Q: What does PBE give for TiTaMo2 [C2/m]?
A: The average distance between Ta and its 14 nearest neighbours is 2.961 Å.